{"formula": "palladium monosilicide", "sg": "#198", "xc": "DFT (r2SCAN)", "ΔEf [eV per atom]": -0.29, "experiment": "PdSi (Pnma): formation enthalpy = -57.8 kJ/mol"}
{"formula": "NaV3O7", "sg": "#31", "xc": "r²SCAN+U", "ΔEf [eV per atom]": -2.41}
{"formula": "defect chalcopyrite mercury gallium telluride", "xc": "DFT (r2SCAN)", "ΔEf [eV per atom]": -0.37}
{"formula": "Sr4In2N", "sg": "#141", "xc": "DFT (r2SCAN)", "ΔEf [eV per atom]": -0.65}
{"formula": "ordered In0.5Al0.5As", "sg": "#160", "xc": "DFT (r2SCAN)", "ΔEf [eV per atom]": -0.48}
{"formula": "NbRhSb", "sg": "#216", "xc": "DFT (r2SCAN)", "ΔEf [eV per atom]": -0.44}
{"formula": "AgCd2AlS4", "sg": "#121", "xc": "r²SCAN+rVV10", "ΔEf [eV per atom]": -0.84}
{"formula": "BeHgSi2P4", "sg": "#82", "xc": "r²SCANh", "ΔEf [eV per atom]": -0.27}
{"formula": "Hf6N", "sg": "#162", "xc": "DFT (r2SCAN)", "ΔEf [eV per atom]": -0.61}
{"formula": "thortveitite (scandium disilicate)", "sg": "#12", "xc": "hybrid DFT (HSE06)", "ΔEf [eV per atom]": -3.33}
{"formula": "ordered Cd0.8Zn0.2O", "sg": "#82", "xc": "DFT (r2SCAN)", "ΔEf [eV per atom]": -1.25}
{"formula": "ScPdAl", "sg": "#189", "xc": "DFT (r2SCAN)", "ΔEf [eV per atom]": -0.88}
{"formula": "SrGaTaO5", "sg": "#15", "xc": "hybrid DFT (HSE06)", "ΔEf [eV per atom]": -2.80}
{"formula": "NaSb2Te4", "sg": "#166", "xc": "r²SCAN+rVV10", "ΔEf [eV per atom]": -0.32}
{"formula": "CaCd2Se3", "sg": "#44", "xc": "r²SCAN+rVV10", "ΔEf [eV per atom]": -1.13}
{"formula": "skutterudite Rh2Ge3S3", "xc": "DFT (r2SCAN)", "ΔEf [eV per atom]": -0.61}
{"formula": "Ca3LaNi2", "sg": "C2/m", "xc": "DFT (r2SCAN)", "ΔEf [eV per atom]": -0.11}
{"formula": "NaSmS2", "sg": "#166", "xc": "DFT (r2SCAN)", "ΔEf [eV per atom]": -2.11}
{"formula": "ZnGaPS", "sg": "R3m", "xc": "r²SCAN+rVV10", "ΔEf [eV per atom]": -0.72}
{"formula": "CrAl7", "sg": "#225", "xc": "DFT (r2SCAN)", "ΔEf [eV per atom]": -0.06, "experiment": "CrAl7 (θ, C2/m): formation enthalpy = -107 kJ/mol"}
{"formula": "ErInO3", "sg": "#185", "xc": "hybrid DFT (HSE06)", "ΔEf [eV per atom]": -2.70}
{"formula": "CeNiTl", "sg": "#189", "xc": "DFT (r2SCAN)", "ΔEf [eV per atom]": -0.33}
{"formula": "PbFCl-type NdSeF", "xc": "DFT (r2SCAN)", "ΔEf [eV per atom]": -3.24}
{"formula": "Mo5Mn", "sg": "#123", "xc": "DFT (r2SCAN)", "ΔEf [eV per atom]": 0.07}